Simulation summary

MS-B86bl run on InN₂Sc [P3m1], -4.5% [11̄00] uniaxial strain finished: computed Eg = 1.26 eV